Calculated properties

* single gas-phase pair of neutral Ti and W atoms, lowest-energy spin-unrestricted solution found: scalar-relativistic r2SCAN ⟨S²⟩ at 0.7 Å 0.00, ⟨S²⟩ at 0.8 Å 0.00, ⟨S²⟩ at 0.9 Å 0.00, ⟨S²⟩ at 1 Å 0.00, ⟨S²⟩ at 1.1 Å 0.00, ⟨S²⟩ at 1.2 Å 0.00
* single gas-phase pair of neutral C and Co atoms, lowest-energy spin-unrestricted solution found: scalar-relativistic r2SCAN ⟨S²⟩ at 1.4 Å 0.75